DFT results

Compound, Space group, Method, Result
HoNi2Si2, I4/mmm, DFT (r2SCAN), N_5d(EF) of Ho in states/(eV·Ho atom) 0.66; N_3d(EF) of Ni in states/(eV·Ni atom) 0.73; N_3p(EF) of Si in states/(eV·Si atom) 0.32
praseodymium osmium boride PrOs2B2, "Fddd, no. 70", DFT (r2SCAN), shear modulus μ 66.1 GPa; Young's modulus (Y) 179 GPa; Poisson's coefficient ν 0.35; ρ_calc 11.9 g/cm³; bulk modulus B 203 GPa; A^U 0.74